When rhombohedral Li₂Co₃TaO₈ [R-3m, rhombohedral] is calculated with vdW-DF-cx, the calculated band gap is 0.78 eV. Measurements on unstrained BiTeI (P3m1) find an optical gap of 0.46 eV (E parallel to c, possibly direct transition). When monoclinic bismuth telluride iodide [P2₁/c, monoclinic] (at the lattice parameters of AuTeI) is calculated with PBE0@PBE, the calculated band gap is 1.11 eV. We ran HSE06 on MgSnV2O8 [Amm2] and found that its calculated band gap is 2.17 eV. Experiment gives unstrained CoGe2 (phase not stated) a band gap of 0 eV (metallic, no gap). When orthorhombic cobalt digermanide [Cmce, orthorhombic] (uniaxially strained by +1% along [010], zero transverse strain) is calculated with PBEsol, the calculated band gap is 0.00 eV. Measurements on CdO (Fm-3m) find an optical gap of 2.3 eV. We ran r2SCAN on CdO [Fm-3m] (remark: doubtful: so small a gap may close between the k-points) and found that its calculated band gap is 0.04 eV. We ran PBE on a 2D slab of Ga₆Te₃Se₂S (+2% equibiaxial in-plane strain) and found that its calculated band gap is 1.33 eV. In the lab, La2O3 (P-3m1) shows a band gap of 6.0 eV. We ran SCAN on hexagonal lanthanum(III) oxide [P-3m1, trigonal] and found that its calculated band gap is 4.23 eV. We ran vdW-DF-C09 on tetragonal Li₂PdI₆ [I4/mmm, tetragonal] and found that its calculated band gap is 0.00 eV. When rhombohedral Ag₂Li₂Ta₃NbO₁₂ [R3, rhombohedral] (at the lattice parameters of Na₂Li₂Ta₃NbO₁₂) is calculated with PBE, the calculated band gap is 2.11 eV. As measured, unstrained In2O3 (corundum type, R-3c) has a band gap of 3.0 eV (approximate). We ran PBE0@PBE on corundum-type indium sesquioxide (uniaxially strained by +3% along [0001], zero transverse strain) and found that its calculated band gap is 3.20 eV. When rhombohedral CdHgSeTe [R3m, rhombohedral] (ε_[0001] = +1%, uniaxial) is calculated with PBEsol, the calculated band gap is 0.00 eV. We ran HSE06@PBE on CuAu-ordered Ga₀.₅Al₀.₅N and found that its calculated band gap is 3.95 eV.